Calculated properties

At the optB88-vdW level, CsRhSb (No. 129) shows a volume per atom of 37 Å³/atom. According to r²SCAN, Na5H(OH)4 (Cm) has a modulus of rigidity of 17 GPa and an elastic modulus of 43.6 GPa.